Simulation summary

When the gas-phase ion-pair formation e⁻ + BHEt → BH⁻ + C2H5⁺ + e⁻ is calculated with B2GP-PLYP-D3(BJ)//ωB97X-D3(BJ) (remark: not checked against measurements), the thermodynamic energy threshold E_thr at 0 K is 11.44 eV.